compound, case, theory, remark, result
gas-phase reaction Si(CH3)3(N(CH3)2) + Si(NH2)(OSiH3)3 → Si(CH3)3(NH2) + Si(OSiH3)3(N(CH3)2), second reactant: a molecular model of an amino group on oxide; surface modeled: silicon oxynitride, ωB97X-D3(BJ), -, entropy of the singlet transition state relative to the separated reactants at 298 K and 1 bar -279.4 J/(mol K); zero-point vibrational energy contribution to the enthalpy of activation from separated reactants along the singlet path 19.1 kJ mol⁻¹
the gas-phase oxygen transfer Co(CO)3 + N2O → CoO(CO)3 + N2, -, ωB97X-D3(BJ), -, "activation entropy at 298 K and 1 bar (from separated reactants, quartet path) -111.7 J/(mol K); zero-point contribution to the activation enthalpy (from separated reactants, quartet path) -7.7 kJ/mol"
exchange reaction GeCl₄(g) + AlI₃(g) → GeCl₃I(g) + AlClI₂(g), -, ωB97X-D3(BJ), -, entropy of the singlet transition state relative to the separated reactants at 298 K and 1 bar -171.7 J/(mol K); zero-point vibrational energy contribution to the enthalpy of activation from separated reactants along the singlet path 1.7 kJ mol⁻¹
gas-phase oxidative addition Ru(cymene) + NH3 → RuH(cymene)(NH2), cymene: p-cymene, ωB97X-D3(BJ) (ωB97X-V for some structures), -, standard entropy of activation at 298 K (p° = 1 bar) on the triplet surface with respect to infinitely separated reactants -143.6 J/(mol K); ZPE term in the triplet-channel enthalpy barrier referenced to infinitely separated reactants -4.8 kJ mol⁻¹
exchange reaction Ni(CH₂CHCH₂)₂(g) + SiH₂Cl₂(g) → Ni(CH₂CHCH₂)Cl(g) + SiH₂ClCH₂CHCH₂(g), -, ωB97X-D3(BJ), -, entropy of the singlet transition state relative to the separated reactants at 298 K and 1 bar -180.1 J/(mol K); zero-point vibrational energy contribution to the enthalpy of activation from separated reactants along the singlet path 8.5 kJ mol⁻¹
gas-phase protolysis Ru(EtCp)2 + HCl → Ru(EtCp)Cl + EtCpH, EtCpH: 1-ethylcyclopentadiene, ωB97X-D3(BJ), -, entropy of the singlet transition state relative to the separated reactants at 298 K and 1 bar -142.2 J/(mol K); zero-point vibrational energy contribution to the enthalpy of activation from separated reactants along the singlet path 8.4 kJ mol⁻¹
the gas-phase reaction MoO2Br2 + Si(CH3)(OSiH3)3 → MoO2(CH3)Br + SiBr(OSiH3)3, second reactant: a molecular model of a methyl; surface modeled: a low-k organosilicate, ωB97X-D3(BJ) (ωB97X-V for some structures), "another of the model's groups binds in the highest saddle, which may lie too low", entropy of the singlet transition state relative to the separated reactants at 298 K and 1 bar -222.6 J/(mol K); zero-point vibrational energy contribution to the enthalpy of activation from separated reactants along the singlet path 2.1 kJ mol⁻¹
the gas-phase oxidative addition Ir(EtCp) + CH3OH → IrH(CH3O)(EtCp), -, ωB97X-D3(BJ), -, entropy of the singlet transition state relative to the separated reactants at 298 K and 1 bar -187.5 J/(mol K); zero-point vibrational energy contribution to the enthalpy of activation from separated reactants along the singlet path -5.0 kJ mol⁻¹